Calculated properties

With PBEsol, we obtain for Zn diffusion along the Σ11 (113)[1-10] symmetric tilt grain boundary in fcc Rh (remark: the same calculation in r2SCAN missed its lab check) a migration barrier of the pair of substitutional Zn and a vacancy on Rh sites (along [1-10]) of 0.99 eV and a migration barrier of the pair of substitutional Zn and a vacancy on Rh sites (along [33-2]) of 1.85 eV.